Compound & Space group & System & Theory & Remark & Result \\
\hline
the aqueous cleavage of the Ge-H bond of Ge(SiH3)2(OH)-H (a cluster model of SiGe) by HF & - & 3 further explicit waters, etchant at 1 mol/L, associative path & LC-ωPBE-D3(BJ)/SMD//B3LYP-D4 & this method missed its lab check & G(reactant complex) − G(separated reactants) at 25 °C 16.1 kJ mol⁻¹; Gibbs energy change at 25 °C on going from the separated reactants to transition state 1 (Ge-F formation accompanied by 4 H transfers) 62.0 kJ mol⁻¹; free energy of the adduct intermediate relative to the isolated reactants at 25 °C 10.6 kJ mol⁻¹; free energy of the second transition state (Ge–H bond breaking with 4 hydrogen transfers) with respect to the isolated reactants at 25 °C 128.4 kJ mol⁻¹; ΔG of the product complex vs. separated reactants (25 °C) 1.7 kJ mol⁻¹ \\
Ge-H bond scission by HF in GeH(GeH$_3$)F-H (a Ge model cluster) in water & - & explicit solvation by 3 further H2O, 1 mol dm⁻³ etchant, by an associative mechanism & ωB97M-V/SMD//B3LYP-D4 & this method missed its lab check; ωB97M-V's barriers for Ge and SiGe are far above those from measured etch rates & ΔG‡(25 °C, largest rise from reactants or any earlier minimum) 126.5 kJ mol⁻¹; base-10 logarithm of the per-bond Eyring rate in s⁻¹ at 25 °C and an etchant concentration of 1 mol L⁻¹ -9.4; log10 of the dilute-limit bimolecular TST rate constant per bond in M⁻¹ s⁻¹ at 25 °C -9.4 \\
reaction Ti(CH3)2Cp2* → Ti(CH3)Cp2* + CH3* on Si-terminated C54-TiSi2(111) precovered with 8.8 Si per nm² & - & supercell area of 1.82 nm² & harmonic transition-state theory on rev-vdW-DF2 & this method missed its lab check on clean surfaces' barriers; the search may have missed a lower arrangement of the layer; may be too fast, as any rise to the separated fragments isn't counted & log10 γ at 300 °C, γ = reaction probability per gas-surface collision -0.1 \\
elementary step Al(CH$_3$)Cl* + * → AlCl* + CH$_3$* on Co(0001) & - & - & harmonic transition-state theory on r2SCAN+rVV10//rev-vdW-DF2 & the same calculation in rev-vdW-DF2 missed its lab check on barriers; no saddle, as the path falls straight to the products & lg(k$_{fwd}$/s⁻¹) at 200 °C 9.0; lg(k$_{fwd}$/s⁻¹) at 300 °C 9.4; lg(k$_{fwd}$/s⁻¹) at 400 °C 9.7; common logarithm of the rate constant of the back reaction in s⁻¹ per site, at 300 °C and unit coverages 7.8 \\
CH$_3$C(CH$_2$)CH$_2$ on the (10$\bar{1}$5) surface of ruthenium & - & - & rev-vdW-DF2 & - & net adsorbate charge (Bader partitioning of the electron density) -0.34 e; work function change upon adsorption at one adsorbate per 1.35 nm² -0.42 eV; ω$_{max}$ of the adsorbate (harmonic) 3042 cm-1 \\
bare (0001) surface of α-Al$_2$O$_3$ & - & surface Al atom (bonded to 3 O, and to F of the adsorbate; 0.7 Å above the adsorbate-free surface's top heavy atom) beside reacted CF2 (split into CF (on Al and O) and F (on Al)), adsorbate coverage of 0.73 per nm² & PBEsol ΔSCF on r2SCAN+rVV10 geometries & its lab check passed, but had no case like this; its calibration, in a metal, may not carry over; other products may be lower & Al 2p3/2 binding energy (referenced to the vacuum level of the adsorbate-free surface, calibrated to one measured line) 78.90 eV \\
F atom transfer from adsorbed CCCC(CF)O to the Al-terminated θ-CuAl$_2$(001) surface, leaving CCCC(C)O* & - & - & RPBE//rev-vdW-DF2 & the surface itself rearranges & E$_a$ from the adsorbed reactant 0.04 eV \\
the gas-phase dissociative ionization e⁻ + Mo(CO)2(PF3) → Mo(CO)(PF3)⁺ + CO + 2 e⁻ & - & - & ωB97M-V//ωB97X-D3(BJ) & not checked against measurements; far from the other functionals; a ground state's spin is unsure & minimum energy thermochemically required for the reaction at 0 K 9.13 eV \\
In-Ga-Zn oxide (amorphous, 2:1:2 metal atomic ratio) & - & O atom (bonded to 2 In and 2 Ga; 2.99 Å from the defect) at an O vacancy (charge 0; the missing O was bonded to 1 In, 1 Ga and 2 Zn; nearest metals Zn at 1.6 Å, Ga at 1.8 Å, Zn at 1.8 Å, In at 2.9 Å and Zn at 3.4 Å) & r²SCAN & not checked against measurements; a learned potential made the glass; with the core hole its sign may differ & initial-state O 1s core-level binding energy shift relative to the O average in the defect-free film 0.17 eV; initial-state oxygen 1s core-electron binding energy minus that of the same atom without the defect 0.09 eV \\
ReGa$_3$ & P4$_2$/mnm, No. 136 & r2SCAN-optimized geometry & r2SCAN + SOC & - & average Fermi velocity 2.13 ×10⁵ m/s \\
gaseous MoO2Cl2 & - & name: dichlorodioxomolybdenum & ωB97X-D3(BJ) & - & Hirshfeld atomic charge of Mo 0.89 e; Hirshfeld charge on each O atom -0.30 e; Hirshfeld charge on each Cl atom -0.15 e \\
the aqueous cleavage of the Ti-N bond of Ti(NH2)3-NHTi(NH2)3 (a cluster model of a nitrogen-rich nitride of Ti) by HO2⁻ (keeping its O-O bond) & - & 3 further explicit waters, etchant at 1 mol/L, direct path with no adduct & r2SCAN-D4/SMD//B3LYP-D4 & this method missed its lab check; the metal has fewer neighbors than in many solids, so may react far more easily than its film; the metal may hold too few waters; ωB97M-V's barriers on metals are below measured ones; forms with a further bridge, which can be much lower, were left out & ΔG‡(25 °C, largest rise from reactants or any earlier minimum) 19.9 kJ mol⁻¹; base-10 logarithm of the per-bond Eyring rate in s⁻¹ at 25 °C and an etchant concentration of 1 mol L⁻¹ 9.3 \\
gaseous Hf(NMe2)4(NHMe2) & - & - & PBE0-D3(BJ) & - & μ 3.69 D; HOMO eigenvalue -5.10 eV; theoretical ΔE$_{HOMO}$-LUMO 4.69 eV; ZPVE 1102.6 kJ mol⁻¹; S° at T = 298 K 708 J/(mol K); harmonic wavenumber of the strongest infrared band 2947 cm-1 \\
gaseous Ti(OH) & - & name: hydroxotitanium & ωB97M-V//ωB97X-D3(BJ) & a ground state's spin is unsure & 2S+1 (ground state) 4 \\
AlMe2Cl adsorbed on hydroxylated rutile SnO2(110), with 4.7 terminal OH and 4.7 bridging OH per nm² & - & molecular adsorbate, areal density 0.78 nm⁻² & rev-vdW-DF2//r2SCAN+rVV10 & not checked against measurements; depends on the slab's thickness; counts from the monomer, though the vapour can be largely dimers; at best metastable, as a reacted form is lower in r2SCAN+rVV10; a bond of the surface opens & ΔE$_{ads}$ (negative means binding) -1.59 eV \\
amorphous In-Ga-Zn oxide (In:Ga:Zn = 3:1:1) & - & In atom (neighbours O at 2.08, 2.14, 2.21, 2.23, 2.26 and 2.35 Å; nearest metal Zn at 3.11 Å; 5.01 Å from the defect) at an O vacancy holding one H (charge 0; as H on metal; the missing O was bonded to 4 In; nearest metals In at 2.1 Å, In at 2.1 Å, In at 2.6 Å, In at 2.6 Å and In at 2.9 Å) & LAK on r2SCAN geometries & not checked against measurements; a learned potential made the glass; it may ionize in a larger cell; the isotropic part lacks core polarization; this form is never the stable one in HSE06 & ¹¹⁵In isotropic hyperfine coupling constant 122 MHz; principal hyperfine parameter A$_{ii}$ of ¹¹⁵In (smallest in magnitude) 120 MHz; intermediate-magnitude principal value of the ¹¹⁵In hyperfine tensor 120 MHz; principal hyperfine parameter A$_{ii}$ of ¹¹⁵In (largest in magnitude) 126 MHz \\
clean Rh(111) & - & Si atom (in Cl2Si; bonded to 2 Cl, and to 3 Rh of the surface; one of 2 alike) of reacted Si2Cl6 (split into 2 × Cl2Si (on Rh) and 2 × Cl (on Rh)), adsorbate coverage of 1.01 per nm² & r2SCAN on r2SCAN+rVV10 geometries & other products may be lower & net Bader charge of the silicon atom in the ground state 2.02 e; Bader atomic charge q(Si) in the core-hole final state, hole charge counted 1.00 e; Bader electrons gained by the adsorbate upon core-hole creation (overestimates the charge transfer) 1.60 \\
Pt(111)/amorphous HfO$_2$/Pt(111) stack & - & O atom (bonded to 3 Hf at 2.08 to 2.53 Å and 1 Pt at 2.12 Å; 2.2 Å into the amorphous HfO2 from the electrode's outer plane) in a stack & LAK ΔSCF on r2SCAN geometries & atoms' shifts narrowly missed their lab check; one small model of the interface; the stack has a lower, rebuilt form; the shift's zero is unsure by a few tenths of an eV & ΔBE(O 1s) vs. the mean in amorphous HfO$_2$ at 3–5.5 Å from the metal -0.30 eV \\
beta-Ga2O3 & C2/m & C on O's site next to F on O's site, charge 0, spin 1/2, on the O site with 3 Ga at a mean 1.91 Å and the O site with 3 Ga at a mean 1.87 Å, about C1 symmetry, nucleus: Ga with 1 C at 1.87 Å and 3 O at 1.87 to 1.90 Å, 1.87 Å from the atom with the most spin & HSE & this charge is never the stable one; the isotropic part lacks core polarization & smallest-magnitude principal value of the ⁶⁹Ga hyperfine tensor -171 MHz; ⁶⁹Ga principal hyperfine coupling constant (second largest in magnitude) -189 MHz; ⁶⁹Ga A-tensor eigenvalue of largest magnitude -194 MHz \\
clean Mo(110) & - & reaction SiMe2(C2H4CF3)(NMe2) → C7H15F3NSi* + H* (by C-H scission; SiMe2(C2H4CF3)(NMe2) = (dimethylamino)dimethyl(3,3,3-trifluoropropyl)silane), surface cell area 1.12 nm² & optB88-vdW//r2SCAN+rVV10 & r2SCAN+rVV10 missed its lab check on barriers & ΔE‡ (from the adsorbed state) 0.51 eV; E$_{TS}$ relative to the separated reactants -0.82 eV \\
gas-phase reaction Pb(OH)4 → Pb(OH)3 + OH & - & - & PBE0-D3(BJ) & - & Pb-O bond length to the leaving ligand in the reactant 2.046 Å; total Mayer-Wiberg bond order to the leaving ligand 0.74; relaxed stretching force constant of the bond being broken 278 N/m; atoms-in-molecules (AIM) charge on the leaving ligand in the reactant -0.52 e; ΔE$_{elec}$ for dissociation into unrelaxed fragments 257 kJ mol⁻¹ \\
Sc,Nb:HfO$_2$, orthorhombic Pbcn, 6.25% Sc + 6.25% Nb on cation sites & - & zero stress, one Hf$_{28}$Sc$_2$Nb$_2$O$_{64}$ special quasirandom structure (SQS) & GGA-PBEsol & not checked against measurements & E − E_Pca2_1 53.6 meV per formula unit \\
O_i in the W(110)/a-HfO$_2$/W(110) stack with 6.2 excess O per nm² & - & N = 8.8×10¹³ cm⁻², inside the electrode at 3.4 Å from interface 1 & GGA-PBEsol & one site in one model & Bader charge of the O atom -1.29 e \\
bare RuAl (110) substrate & - & C atom (bonded to 3 H and Si; one of 3 alike) of intact adsorbed SiMe3(OH), adsorbate coverage of 1.00 per nm² & PBEsol ΔSCF on r2SCAN+rVV10 geometries & its lab check passed, but had no case like this; the hole is probably overscreened in this small cell; a charge-transfer final state, so the main line may lie higher & C 1s XPS peak position on a Fermi-referenced binding-energy scale calibrated with one measured line 285.21 eV \\